The bound F–vacancy pair, with the vacancy on the Al site, in Al3 Ru2 (I4/mmm) (energetically most favorable Al site, F adjacent to 4 Al and 1 Ru) was studied in r²SCAN (remark: rough, from a coarse k-mesh), where its relaxation volume ΔV_rel equals -1.7 Å^3. Within HSE06, P at the O position in α-aluminium oxide (ground-state structure at each charge state q) (remark: not checked against measurements) is found to have a defect relaxation volume for q = 0 of 16.5 Å^3. Within r²SCAN, the vacancy-W pair (V_Ni–W_Ni) in MnP-type nickel monosilicide (Pnma) (lowest-energy structure on the migration pathway) (remark: a rival form or path lies close; not checked against measurements) is found to have a relaxation volume ΔV_rel of 4.9 Å^3. Within GGA-PBEsol, a C interstitial defect in α-beryllia (lowest-energy structure on the migration pathway) (remark: a rival form or path lies close; not checked against measurements) is found to have a relaxation volume (charge state -2, electron reservoir at the VBM) of 19.3 Å^3 and a relaxation volume of the defect with charge -2, electron chemical potential at the CBM of 3.9 Å^3.